| Crystal | Case | Functional | Remark | Zn 1s binding energy shift in the initial-state approximation, relative to the Zn mean in the pristine film [eV] | ΔE$_{B}$(Zn 1s, initial state) with respect to the same site in the defect-free cell [eV] |
|---|---|---|---|---|---|
| amorphous gallium-zinc oxide (1:5 Ga:Zn) | Zn atom (bonded to 4 O; 3.83 Å from the defect) at an O vacancy with one H 2.3 Å away (charge -1; as H on metal; the missing O was bonded to 1 Ga and 3 Zn; the metals nearest to the vacant site are Zn at 1.3 Å, Ga at 1.5 Å, Zn at 2.0 Å, Zn at 2.4 Å and Zn at 3.5 Å) | DFT-r2SCAN | not checked against measurements; a learned potential made the glass; metals trap two of the electrons, and in HSE06 such forms are almost never as stable as charge +1; without the cell's charged background, about 0.2 eV higher per unit of positive charge; with the core hole its sign may differ | -0.09 | -0.26 |